Simulation summary

| Formula | Space group | Functional | Remark | Highest optical phonon frequency at Γ [1/cm] |
|---|---|---|---|---|
| AlCuPt$_2$ | I4/mmm | MACE-MPA-0 (machine-learned potential) | without LO-TO splitting | 242 |
| MoW$_4$Ta$_3$ | P4/mmm | EAM (force field) | without LO-TO splitting | 201 |
| CuAg$_4$S$_2$ | R$\bar{3}$m | PET-OMat-S (machine-learned potential) | without LO-TO splitting | 287 |
| La$_5$As$_4$S | I4/mmm | PET-OMat-S (machine-learned potential) | without LO-TO splitting | 209 |